First-principles data

[r2SCAN+D3(BJ)] potassium sodium vanadium oxide (K2NaVO8) (No. 121) (remark: doubtful: the cell and its end members may not have kept one structure): K3VO8–Na3VO8 mixing energy (I-42m endmembers as reference) = 24.39 meV atom⁻¹